DFT results

Task: estimate the HISS result for Ba3InSb2O9 (P-3m1).
Answer: density of states within about 0.4 eV of the Fermi level 0.045 states/eV per atom

Task: estimate the GGA-PBEsol result for the manganese titanium oxide MnTi₂O₄ (I4₁/amd).
Answer: density of states within about 0.4 eV of the Fermi level 0.535 states/eV per atom, spin polarisation near the Fermi level -29.73 % and largest spin moment on one atom 3.772 μB

Task: estimate the r2SCAN+D3(BJ) result for Sb3 Se2 (R3̄m).
Answer: density of states within about 0.4 eV of the Fermi level 0.471 states/eV per atom

Q: What does OFR2 give for a ruthenium dopant on an iridium site (site 2 of 3) in lanthanum iridium boride La₂Ir₅B₄ (Fmmm) (site fraction 1/15)?
A: The density of states within about 0.4 eV of the Fermi level is 0.244 states/eV per atom.